Simulation summary

amorphous SiO2 with 4.1 × 10¹⁴ F atoms/cm², reaction RuO4 → RuO4 (which only trades O with the surface, and is left with no bond to it), 1.45 nm² cell, gas at 10 Pa by transition-state theory on r²SCAN+rVV10 (remark: this method missed its lab check on sticking probabilities; a product has no bond to the surface, and might desorb; one patch of a glass that a learned potential made; other bonds change too; the slab has a lower form; with estimated vibrations) => log kb (base 10, backward reaction, s⁻¹) at 250 °C -8.0
clean (0001) surface of ruthenium, reaction Mo(PhEt)2 → C16H19Mo* + H* (by C-H scission; Mo(PhEt)2 = bis(ethylbenzene)molybdenum), 1.01 nm² cell, gas at 10 Pa by transition-state theory on optB88-vdW//r²SCAN+rVV10 (remark: r2SCAN+rVV10 missed its lab check on sticking probabilities; crowded by its periodic images) => log kb (base 10, backward reaction, s⁻¹) at 250 °C 6.7
bare W(110), reaction MoOCl4 → MoOCl3* + Cl* at a full inhibitor layer of butanethiol (bound by BuSH → C4H9* + S* + ½ H2; 2.7 per nm²), less one molecule per cell,, 1.48 nm² cell, gas at 10 Pa by transition-state theory on rev-vdW-DF2//r²SCAN+rVV10 (remark: not checked against measurements; other bonds change too; with estimated vibrations) => log kb (base 10, backward reaction, s⁻¹) at 400 °C 7.4
amorphous HfO2 with 6.7×10¹⁴ OH/cm², reaction [C5H7O2]* + HfCp2Me2 → Me* + [C5H7O2]Hf(C5H5)2Me* (HfCp2Me2 = bis(cyclopentadienyl)dimethylhafnium) at a full inhibitor layer of acetylacetone (enol) (bound by Hacac + OH* → C5H7O2* + H2O; 3.3 per nm²), 1.19 nm² cell, gas at 10 Pa by transition-state theory on ωB97M-V//r²SCAN+rVV10 (remark: not checked against measurements; a higher saddle may lie on the way; a product has no bond to the surface, and might desorb; an unconfirmed saddle; one patch of a glass that a learned potential made; with estimated vibrations) => log kb (base 10, backward reaction, s⁻¹) at 250 °C 0.4
bare C54-TiSi2(001), reaction RuO4 → Ru* + O* + O* + O* + O* (in which further bonds part too), 1.57 nm² cell, gas at 10 Pa by transition-state theory on optB88-vdW//r²SCAN+rVV10 (remark: r2SCAN+rVV10 missed its lab check on sticking probabilities; a higher saddle may lie on the way; a lower path may exist; other bonds change too; the slab has a lower form) => log kb (base 10, backward reaction, s⁻¹) at 250 °C -3.6, log10 γ (γ = reaction probability per collision) at 250 °C 0.0
clean (110) surface of molybdenum, reaction C2H5S* → C2H5* + S* at a full inhibitor layer of diethyl sulfide (bound by Et2S → C2H5S* + C2H5*; 2.6 per nm²), 1.54 nm² cell by transition-state theory on optB88-vdW//r²SCAN+rVV10 (remark: r2SCAN+rVV10 missed its lab check on layers' densities and losses; other bonds change too; the products may lie far above their lowest places; the reference surface relaxed to a lower form) => log kb (base 10, backward reaction, s⁻¹) at 250 °C 4.5
a-Si3N4 with 4.3 NH2/nm² and 4.3 NH/nm², reaction N-H* + TiBr4 → N-TiBr3* + HBr, 1.16 nm² cell, gas at 10 Pa by transition-state theory on r²SCAN+rVV10 (remark: this method missed its lab check on sticking probabilities; its edge-sharing tetrahedra may be unusually reactive; one patch of a glass that a learned potential made; the adsorbed by-product has given its proton to another atom; the saddle may be that of another motion; the slab has a lower form) => log kb (base 10, backward reaction, s⁻¹) at 250 °C 8.1
clean TiN(100), reaction [C2H5O]* + HfCl4 → Cl* + [C2H5O]HfCl3 at a full inhibitor layer of ethanol (bound by EtOH → C2H5O* + ½ H2; 6.7 per nm²), less one molecule per cell,, 1.78 nm² cell, gas at 10 Pa by transition-state theory on r²SCAN+rVV10 (remark: not checked against measurements; from a constrained structure, not a true saddle; in the adsorbed product the ligand only bridges to the surface; the constraint may raise the top; the products lie above the transition state; with estimated vibrations) => log kb (base 10, backward reaction, s⁻¹) at 250 °C 1.9